DFT results

When the Ti-Ta-Fe compound Ti$_{2}$TaFe in P4/mmm is calculated with MACE-MPA-0 (machine-learned potential), the bulk modulus is 156 GPa.
When cesium sodium zinc sulfide (CsNaZnS$_{2}$) in C2/c (-1.5% uniaxial strain along [100]) is calculated with vdW-DF2, the calculated band gap is 2.5 eV.
We ran DFT-PBEsol on InZnPSe in R3m and found that its electron effective mass is 0.07 electron masses.
When rubidium magnesium phosphide (RbMg$_{4}$P$_{3}$) in R-3m is calculated with MACE-MPA-0 (machine-learned potential), the lowest optical phonon at the zone centre (negative if imaginary) is 54.27 cm⁻¹.